Calculated properties

DFT-PBEsol predicts that tetragonal Ge3Te (No. 123) has a K_0 of 64 GPa.
PET-OMAD-S (machine-learned potential) predicts that In4PAsSb2 (P-42m) has a K_0 of 48 GPa.
DFT-r2SCAN predicts that cubic Mg3NSb (No. 221) has a K_0 of 87 GPa.
DFT-PBEsol gives SrZrO2Se (P4mm) a K_0 of 93 GPa.